DFT results

| Compound | Symmetry | System | Theory | Remark | Result |
|---|---|---|---|---|---|
| HfTiSi2O8 | Cmmm | neutral oxygen vacancy (V_O) (next to 1 Hf, 1 O and 2 Si), 24-atom cell | PBE0 | - | computed maximum bandgap in the neighbourhood of the Fermi energy 2.661 eV; computed energy gap between occupied and unoccupied states 1.197 eV |
| SnGe2SeTe2(11-20) slab | P3m1 | 8.3 Å film | DFT-PBE | doubtful: it includes the strain energy of another functional's geometry | surface energy γ 0.2 J/m^2 |
| ZnCl2(110) slab | I-42d | 10.3 Å film | AM05 | - | electron affinity (EA) 3.8 eV |
| CuAl3(10-10) slab | P-3m1 | 7.2 Å film | DFT-PBEsol | - | ⟨d_NN⟩ 2.547 Å; film thickness measured between the outermost atomic centers 4.911 Å; smallest interatomic separation 2.482 Å |